DFT results

Task: estimate the DFT (PBEsol) result for rhombohedral Rh₃₆IrSn₂₃ (R3) (remark: the magnetic order is undecided).
Answer: total magnetic moment per atom 0.0 μB/atom

Task: estimate the r2SCAN+rVV10 result for trigonal HoAuTeS (P3m1) (remark: 4f moments left out).
Answer: total magnetic moment per atom 0.0 μB/atom

Task: estimate the DFT (r2SCAN) result for the (11-20) surface of La5Sb3 (P63/mcm).
Answer: surface energy σ 0.9 J m-2

Task: estimate the DFT (r2SCAN) result for the (101) face of marcasite-type RuSb₂.
Answer: surface energy σ 1.1 J m-2

Q: What does G₀W₀@r2SCAN (with r2SCAN's spin-orbit coupling added) give for Ag2MgSiS4 (Pc)?
A: The calculated direct QP gap (G₀W₀+SOC) is 3.54 eV and the calculated energy difference between the lowest direct and fundamental quasiparticle gaps (G₀W₀ including spin–orbit coupling) is 0.12 eV.

Q: What does the study of adsorption in HSE06 (starting from r2SCAN's structures) give for the (20-1) face of monoclinic DyCuGa (C2/m)?
A: The sulfur adsorption energy calculated with the HSE06 hybrid functional is -2.36 eV.

Task: estimate the the study of a defect (r2SCAN, against HSE06's band edges) result for a Ga(Si) center in tetragonal AgCuHgSiSe₄ (I-4).
Answer: E_form (mid-gap Fermi level, growth conditions favoring the defect) 0.56 eV

Q: What does hybrid DFT (HSE06) give for orthorhombic Pb₂MgO₅ (Cmcm)?
A: The calculated bandgap energy is 1.6 eV.

Task: estimate the DFT (r2SCAN) result for Fe7Co24Pd (Pm-3m).
Answer: compression modulus 196 GPa

Task: estimate the r2SCAN+rVV10 result for rhombohedral Fe₆Co (R-3m) (remark: 27% if the elements aren't told apart).
Answer: percentage of total facet area from the dominant form in the equilibrium morphology 15 %

Q: What does DFT (r2SCAN) give for cubic ordered Ga₀.₂₅Al₀.₇₅As (I-43m) (elements: As and Ga)?
A: The minimum As/Ga site-exchange energy is 2.78 eV.

Task: estimate the DFT (r2SCAN) result for the (10-12) face of hexagonal Mg₂IrGa₃ (P6₃/mmc).
Answer: surface energy σ 1.1 J m-2